PET-OMAD-S (machine-learned potential) predicts that tetragonal BaBe₂PAs [I4mm] has a VRH shear modulus G of 33.67 GPa, a polycrystalline Young's modulus (Hill) of 85.50 GPa, an elastic stiffness coefficient c11 of 123.5 GPa, an elastic stiffness coefficient c12 of 31.49 GPa, an elastic stiffness coefficient c13 of 43.51 GPa and an elastic stiffness coefficient c33 of 79.95 GPa.